Calculated properties

formula & system & theory & largest force drawing MoF back toward the surface [eV/Å] & distance risen by the MoF when the restoring force peaks [Å] & MoF exit angle relative to the normal as it clears the surface [°] & lateral kinetic energy of MoF as it clears the surface [eV] & rotational and vibrational kinetic energy of MoF on leaving the surface [eV] & instantaneous kinetic energy of the substrate atoms as the MoF breaks clear [eV] \\
\hline
F-modified Mo(100) (1.3 F nm⁻² added to the bare surface) & recoil ejection of MoF from the surface, outward-normal kick to the whole MoF group incl. shared ligands, 9 Mo-Mo and 1 F-Mo bonds to the surface, Mo 1.69 Å below the highest atom, 0.79 nm² cell, 0 K, single trajectory at 7.926 eV recoil & r2SCAN molecular dynamics & 3.94 & 0.63 & 39 & 0.20 & 0.20 & 0.36 \\